{"formula": "Li₂WO₃(TeO₃)", "sg": "P2₁/c", "xc": "r2SCAN meta-GGA", "high-frequency dielectric constant ε_∞": 3.82, "ε_ionic": 10.4, "refractive index (RI)": 1.96, "birefringence": 0.195, "R (below E_g)": 0.104, "clamped-ion polarisability [Å³ per formula unit]": 14.1}
{"formula": "MgHgSe₂", "sg": "I-42d", "xc": "HSE06 hybrid DFT", "high-frequency dielectric constant ε_∞": 6.12, "refractive index (RI)": 2.47, "birefringence": 0.018, "R (below E_g)": 0.180, "clamped-ion polarisability [Å³ per formula unit]": 16.5}
{"formula": "CaIn₂Te₄", "sg": "Cccm", "xc": "r2SCAN and r2SCAN+rVV10", "high-frequency dielectric constant ε_∞": 9.00, "ε_ionic": 7.29, "refractive index (RI)": 3.00, "birefringence": 0.562, "R (below E_g)": 0.250, "clamped-ion polarisability [Å³ per formula unit]": 41.2}
{"formula": "CaZnOS", "sg": "Cmc2₁", "xc": "r2SCAN meta-GGA", "high-frequency dielectric constant ε_∞": 4.31, "ε_ionic": 5.46, "refractive index (RI)": 2.08, "birefringence": 0.143, "R (below E_g)": 0.122, "clamped-ion polarisability [Å³ per formula unit]": 8.81}
{"formula": "AgAlSi3O8", "sg": "P-1", "xc": "r2SCAN meta-GGA", "high-frequency dielectric constant ε_∞": 2.61, "ε_ionic": 3.56, "refractive index (RI)": 1.62, "birefringence": 0.024, "R (below E_g)": 0.055, "clamped-ion polarisability [Å³ per formula unit]": 14.2}
{"formula": "BaAg₂Te₂", "sg": "Pnma", "xc": "r2SCAN and r2SCAN+rVV10", "high-frequency dielectric constant ε_∞": 9.10, "ε_ionic": 6.89, "refractive index (RI)": 3.02, "birefringence": 0.131, "R (below E_g)": 0.252, "clamped-ion polarisability [Å³ per formula unit]": 25.9}
{"formula": "Mg₂AsN₃", "sg": "Cmc2₁", "xc": "r2SCAN meta-GGA", "high-frequency dielectric constant ε_∞": 4.41, "ε_ionic": 4.25, "refractive index (RI)": 2.10, "birefringence": 0.069, "R (below E_g)": 0.126, "clamped-ion polarisability [Å³ per formula unit]": 9.12}
{"formula": "Ca₄As₂Te", "sg": "Fd-3m", "xc": "HSE06 hybrid DFT", "high-frequency dielectric constant ε_∞": 5.07, "refractive index (RI)": 2.25, "birefringence": 0.000, "R (below E_g)": 0.148, "clamped-ion polarisability [Å³ per formula unit]": 33.4}
{"formula": "Ca₂ScAlS₅", "sg": "Cmc2₁", "xc": "r2SCAN meta-GGA", "high-frequency dielectric constant ε_∞": 5.45, "ε_ionic": 9.94, "refractive index (RI)": 2.33, "birefringence": 0.069, "R (below E_g)": 0.160, "clamped-ion polarisability [Å³ per formula unit]": 27.1}
{"formula": "MgP2", "sg": "P43212", "xc": "HSE06 hybrid DFT", "high-frequency dielectric constant ε_∞": 6.53, "refractive index (RI)": 2.56, "birefringence": 0.178, "R (below E_g)": 0.191, "clamped-ion polarisability [Å³ per formula unit]": 10.7}
{"formula": "Na₂Se₂", "sg": "P6₃/mmc", "xc": "HSE06 hybrid DFT", "high-frequency dielectric constant ε_∞": 4.57, "refractive index (RI)": 2.14, "birefringence": 0.473, "R (below E_g)": 0.131, "clamped-ion polarisability [Å³ per formula unit]": 12.8}
{"formula": "CuSeO₄", "sg": "Pnma", "xc": "HSE06 hybrid DFT", "high-frequency dielectric constant ε_∞": 3.36, "refractive index (RI)": 1.83, "birefringence": 0.025, "R (below E_g)": 0.086, "clamped-ion polarisability [Å³ per formula unit]": 7.82}